Calculated properties

LaPd8Al4 in I4/mmm by DFT-r2SCAN -> mean Bader basin volume (La) 19.3 Å³, mean Bader basin volume (Pd) 20.1 Å³, mean Bader basin volume (Al) 7.2 Å³